Computed values

Q: What does LAK on r²SCAN geometries give for an O atom (bonded to 3 Ga; 3.12 Å from the defect) at interstitial H (charge +1; as a hydroxyl; nearest metals Ga at 2.5 Å, Ga at 2.7 Å, Ga at 2.7 Å, In at 2.7 Å and Ga at 3.3 Å) in a-InGaO (In:Ga = 1:2) (remark: such values missed their lab check; a learned potential made the glass)?
A: The ¹⁷O NMR quadrupolar coupling parameter C_Q is 6.19 MHz.

Q: What does LAK on r²SCAN geometries give for an O atom (bonded to 1 In and 2 Ga; 3.69 Å from the defect) at an O vacancy (charge +2; the missing O was bonded to 1 In and 2 Ga; nearest metals Ga at 2.0 Å, In at 2.6 Å, Zn at 2.8 Å, Ga at 2.8 Å and Ga at 3.2 Å) in low-density non-crystalline InGaZnO4 (mass density 5.24 g/cm³) (remark: such values missed their lab check; a learned potential made the glass; includes a lasting rearrangement of the glass)?
A: The ¹⁷O NMR quadrupolar coupling parameter C_Q is 4.84 MHz.

Q: What does r²SCAN give for an O atom (bonded to 3 In; 2.39 Å from the defect) at interstitial H (charge -1; as H on metal; nearest metals In at 1.8 Å, In at 1.8 Å, Ga at 3.0 Å, Ga at 3.1 Å and In at 3.3 Å) in a-InGaO (In:Ga = 2:1) (remark: such values missed their lab check; a learned potential made the glass; usually not the lowest form at this charge)?
A: The ¹⁷O NMR quadrupolar coupling parameter C_Q is 6.23 MHz and the quadrupolar asymmetry parameter ηQ is 0.48.

Q: What does LAK on r²SCAN geometries give for an O atom (bonded to 4 In; 3.21 Å from the defect) at an O vacancy with one H 3.8 Å away (charge -1; as H on metal; the missing O was bonded to 3 In and 1 Zn; the metals nearest to the vacant site are Zn at 1.8 Å, In at 1.8 Å, In at 2.2 Å, Zn at 2.9 Å and In at 3.2 Å) in a-InZnO (In:Zn = 2:1) (remark: such values missed their lab check; a learned potential made the glass; it may ionize in a larger cell; metals trap two of the electrons, and in HSE06 such forms are almost never as stable as charge +1)?
A: The ¹⁷O NMR quadrupolar coupling parameter C_Q is -2.09 MHz.

Q: What does HSE06 on r²SCAN geometries give for an O atom (bonded to 1 In, 2 Ga and 1 Zn; 2.92 Å from the defect) at an O vacancy holding two H (charge +2; as one H on metal and a hydroxyl; the missing O was bonded to 1 In, 1 Ga and 1 Zn; nearest metals Zn at 1.9 Å, Ga at 2.1 Å, In at 2.9 Å, Ga at 3.3 Å and Ga at 3.3 Å) in non-crystalline In–Ga–Zn oxide with [In]:[Ga]:[Zn] = 1:2:1 (remark: such values missed their lab check; a learned potential made the glass; the sign means little, as η is near 1)?
A: The ¹⁷O NMR quadrupolar coupling parameter C_Q is -2.67 MHz.

Task: estimate the r²SCAN result for an O atom (bonded to 1 Ga and 3 Zn at 1.88 to 2.10 Å) in non-crystalline In–Ga–Zn oxide with [In]:[Ga]:[Zn] = 1:3:6 (defect-free, melt-quenched sample 7) (remark: such values missed their lab check; a learned potential made the glass; the sign means little, as η is near 1).
Answer: ¹⁷O NMR quadrupolar coupling parameter C_Q -1.85 MHz and quadrupolar asymmetry parameter ηQ 0.94

Task: estimate the r²SCAN result for an O atom (bonded to 3 Ga and 1 Zn at 1.86 to 2.23 Å) in amorphous Ga-Zn oxide (Ga:Zn = 5:1) (defect-free, quenched sample 3) (remark: such values missed their lab check; a learned potential made the glass).
Answer: ¹⁷O NMR quadrupolar coupling parameter C_Q 3.42 MHz and quadrupolar asymmetry parameter ηQ 0.67

Task: estimate the HSE06 on r²SCAN geometries result for an O atom (bonded to 1 Ga and 3 Zn; 3.11 Å from the defect) at an O vacancy holding one H (charge -1; as H on metal; the missing O was bonded to 4 Zn; nearest metals Zn at 1.8 Å, Zn at 1.8 Å, Zn at 2.0 Å, Zn at 2.2 Å and Ga at 3.1 Å) in a-GaZnO (Ga:Zn = 1:2) (remark: such values missed their lab check; a learned potential made the glass; it may ionize in a larger cell; metals trap two of the electrons, and in HSE06 such forms are almost never as stable as charge +1).
Answer: ¹⁷O NMR quadrupolar coupling parameter C_Q 4.17 MHz

Q: What does HSE06 on r²SCAN geometries give for an O atom (bonded to 3 Ga and 1 Zn; 2.89 Å from the defect) at an O vacancy holding one H (charge +1; as H on metal; the missing O was bonded to 1 In, 2 Ga and 1 Zn; nearest metals Ga at 1.8 Å, In at 2.3 Å, Ga at 2.8 Å, Zn at 2.9 Å and Zn at 3.2 Å) in non-crystalline In–Ga–Zn oxide with [In]:[Ga]:[Zn] = 1:4:1 (remark: such values missed their lab check; a learned potential made the glass)?
A: The ¹⁷O NMR quadrupolar coupling parameter C_Q is -3.71 MHz.

Q: What does LAK on r²SCAN geometries give for an O atom (bonded to 3 In; 2.82 Å from the defect) at an O vacancy holding one H (charge -1; as H on metal; the missing O was bonded to 2 In, 1 Ga and 1 Zn; nearest metals In at 2.1 Å, Zn at 2.1 Å, Ga at 2.3 Å, In at 2.9 Å and Ga at 3.4 Å) in non-crystalline In–Ga–Zn oxide with [In]:[Ga]:[Zn] = 2:3:1 (remark: such values missed their lab check; a learned potential made the glass; it may ionize in a larger cell; metals trap two of the electrons, and in HSE06 such forms are almost never as stable as charge +1)?
A: The ¹⁷O NMR quadrupolar coupling parameter C_Q is 5.17 MHz.

Q: What does HSE06 on r²SCAN geometries give for an O atom (bonded to 3 In and 1 Ga; 3.99 Å from the defect) at interstitial H (charge +1; as a hydroxyl; nearest metals In at 2.5 Å, Ga at 2.6 Å, Zn at 2.6 Å, In at 2.6 Å and In at 2.7 Å) in non-crystalline In–Ga–Zn oxide with [In]:[Ga]:[Zn] = 3:1:1 (remark: such values missed their lab check; a learned potential made the glass)?
A: The ¹⁷O NMR quadrupolar coupling parameter C_Q is 1.55 MHz.

Q: What does r²SCAN give for an O atom (bonded to 3 In; 3.47 Å from the defect) at interstitial H (charge +1; as a hydroxyl; nearest metals Zn at 2.5 Å, Zn at 2.6 Å, In at 2.8 Å, In at 2.8 Å and In at 3.2 Å) in non-crystalline In–Ga–Zn oxide with [In]:[Ga]:[Zn] = 2:1:2 (remark: such values missed their lab check; a learned potential made the glass; includes a lasting rearrangement of the glass)?
A: The ¹⁷O NMR quadrupolar coupling parameter C_Q is 4.48 MHz and the quadrupolar asymmetry parameter ηQ is 0.70.

Task: estimate the r²SCAN result for an O atom (bonded to 1 Ga and 2 Zn at 1.80 to 1.98 Å) in a-GaZnO (Ga:Zn = 1:5) (defect-free, melt-quenched sample 3) (remark: such values missed their lab check; a learned potential made the glass).
Answer: ¹⁷O NMR quadrupolar coupling parameter C_Q 4.84 MHz and quadrupolar asymmetry parameter ηQ 0.58

Q: What does LAK on r²SCAN geometries give for an O atom (bonded to 2 In and 1 Zn; 3.49 Å from the defect) at an O vacancy holding one H (charge +1; as H on metal; the missing O was bonded to 3 In; nearest metals In at 2.1 Å, In at 2.2 Å, In at 2.6 Å, Ga at 2.7 Å and Ga at 3.2 Å) in amorphous In-Ga-Zn oxide (In:Ga:Zn = 2:1:3) (remark: such values missed their lab check; a learned potential made the glass)?
A: The ¹⁷O NMR quadrupolar coupling parameter C_Q is 4.77 MHz.

Task: estimate the r²SCAN result for an O atom (bonded to 2 Ga and 1 Zn; 3.18 Å from the defect) at an O vacancy (charge +2; the missing O was bonded to 2 Ga and 1 Zn; nearest metals Ga at 2.3 Å, Zn at 2.3 Å, Ga at 2.4 Å, Ga at 3.1 Å and Ga at 3.4 Å) in a-GaZnO (Ga:Zn = 2:1) (remark: such values missed their lab check; a learned potential made the glass).
Answer: ¹⁷O NMR quadrupolar coupling parameter C_Q 5.26 MHz and quadrupolar asymmetry parameter ηQ 0.11

Task: estimate the LAK on r²SCAN geometries result for an O atom (bonded to 3 Ga; 3.75 Å from the defect) at an O vacancy holding two H (charge +2; as one H on metal and a hydroxyl; the missing O was bonded to 3 Ga; nearest metals Ga at 1.7 Å, Ga at 2.1 Å, Ga at 2.9 Å, Ga at 3.3 Å and Ga at 3.4 Å) in a-Ga2O3 (remark: such values missed their lab check; a learned potential made the glass).
Answer: ¹⁷O NMR quadrupolar coupling parameter C_Q 5.83 MHz